Formula & Case & Method & Hirshfeld charge on P [e] & q_Hirshfeld(NH2 ligand) [e] & Hirshfeld charge on each tert-butylamido ligand [e] \\
\hline
gaseous P(NH2)(NHtBu)2 & name: aminobis(tert-butylamino)phosphine & ωB97X-D3(BJ) & 0.21 & -0.08 & -0.06 \\